Relaxed structures from a DFT study of the gas-phase abstraction Pt(CH3)3Cp + Cl → Pt(CH2)(CH3)2Cp + HCl

They can include metastable forms and fragments. Learned potentials proposed many of the starting structures.

The reactants' complex (8 C, 1 Cl, 14 H and 1 Pt atoms, doublet), relaxed in ωB97X-D3(BJ):
24
pbc="F F F"
Pt 0.47 0.329 0.855
C 2.327 0.728 1.533
H 3.11 0.589 0.776
H 2.482 0.013 2.36
H 2.354 1.748 1.939
C 0.798 1.696 -0.596
H 1.872 1.852 -0.757
H 0.328 1.356 -1.528
H 0.327 2.616 -0.222
C 1.277 -0.987 -0.478
H 1.39 -1.955 0.042
H 2.268 -0.676 -0.84
H 0.62 -1.136 -1.348
C -2.078 -0.037 -1.371
H -2.247 0.662 -2.192
C -1.969 -1.423 -1.474
H -2.016 -2.007 -2.393
C -1.747 -1.932 -0.184
H -1.605 -2.981 0.082
C -1.709 -0.811 0.765
H -1.754 -0.898 1.853
C -1.925 0.349 0.042
H -2.128 1.334 0.461
Cl -0.444 1.572 2.674
